{"formula": "tetragonal lead titanate", "sg": "P4mm", "case": "neutral V_Pb, (001) biaxial strain ε = +0.5%, 30-atom cell, relative to the pure elements", "xc": "SevenNet-l3i5 (machine-learned potential)", "defect formation energy [eV]": 3.8}